Simulation summary

Pd [Fm-3m] by revPBE+D3 => spin moment of palladium 0.00 μ_B